DFT results

Crystal & Space group & System & Method & Theoretical electronic gap between occupied and empty levels [eV] \\
\hline
CaB6 & Pm-3m & C substituting for B, 4.17% C & DFT-PBEsol & 0.000 \\